{"formula": "Sn4TiGe3O12", "sg": "R-3", "case": "neutral vacant Ti site", "xc": "r²SCAN", "net magnetic moment of the vacancy supercell relative to the pristine supercell [Bohr magnetons]": 0.00}